[rVV10] rhombohedral Ti3S3Se2Te (R3, rhombohedral), +1.2% uniaxial strain parallel to [0001] (remark: without LO-TO splitting): ω_max(Γ) = 339 cm-1
[HSE06] rhombohedral Al7NAs6 (R3, rhombohedral): calculated band gap = 1.9 eV